First-principles data

Compound & Symmetry & Case & Functional & Remark & Calculated E_gap [eV] \\
\hline
Sr2Sb(100) slab & I4/mmm & 4.9 Å film & HSE & - & 0.33 \\
Pt3Cu2In & Cmmm & - & HSE & - & 0.00 \\
NbW5Mo4(110) slab & P4/mmm & 4.5 Å film & HSE & - & 0.00 \\
B4PAs2Sb & R3m & - & HISS+SOC & - & 1.28 \\
CaGa2SnO6 & R-3 & - & HISS & - & 6.15 \\
Zr3GeO & Cmcm & - & vdW-DF2 & - & 0.00 \\
In2SeS & P1 & - & HSE06+D3 & doubtful: it relaxed to a cell whose proportions differ from the given one's by over 8% & 2.30 \\
RuAl3 & P4_2/mnm & - & HSEsol & - & 0.47 \\
YSc2In2N5 & I4/mmm & - & GGA-PBEsol & - & 0.43 \\
Au2AgZn & P4/mmm & - & rVV10 & - & 0.00 \\
Sr3PdCu & P21/m & (100) surface, 14.1 Å film & HSE & - & 0.00 \\
MoCoGa(110) slab & I4mm & 13.7 Å film & HSE & - & 0.00 \\
CaO2 & Pna21 & (010) surface, 7.2 Å film & SCAN & - & 3.13 \\
ScCuPb & P-62m & - & GGA-PBEsol & - & 0.00 \\
TlGaO2(010) slab & Ima2 & 8.0 Å film & HISS & - & 3.10 \\
TiTa4Nb5(110) slab & P4/mmm & 9.3 Å film & GGA-PBEsol & - & 0.00 \\
Ru3OsTe4Se4 & C2/m & - & HSE & - & 0.56 \\
Sr2MgH6 & P-3m1 & - & PBE0 & - & 4.45 \\
W7Mo5 & C2/m & - & r²SCAN & - & 0.00 \\
CaSnSe2 & P4/mmm & - & HSE & - & 0.00 \\
SrCa3Pt2Cu2Al8 & Cm & - & HSE & - & 0.00 \\
Mg5Rh6Bi & - & slab cut parallel to the (010) plane, about 13 Å thick ({110} on the underlying cubic axes) & DFT-LDA & - & 0.00 \\
HfTeSe4 & C2/m & - & HSE06+D3 & - & 1.09 \\
CoAsO4(110) slab & Imma & 10.0 Å film & HSE12 & - & 4.22 \\
Ca2PtP(010) slab & Amm2 & 6.4 Å film & GGA-PBEsol & - & 0.00 \\
PdNi5 & P-62m & (10-10) surface, 15.1 Å film & HSE & - & 0.00 \\
Y3Cu2Zn4 & - & slab cut parallel to the (001) plane, about 8 Å thick (on the ordered crystal's own axes), with Lu for the outermost Y & HSE & - & 0.00 \\
AuInTe2 & I-42m & - & HSEsol & - & 1.73 \\
Mg5Zr2Ta2 & Immm & - & HSEsol & - & 0.00 \\
Hf2ZrNi(110) slab & P4/mmm & 4.5 Å film & GGA-PBEsol & - & 0.00 \\
YZr5Zn6 & Immm & (001) surface, 7.1 Å film & r²SCAN & - & 0.00 \\
MgLa3Al2 & P4/mmm & (110) surface, 10.6 Å film & rev-vdW-DF2 & - & 0.00 \\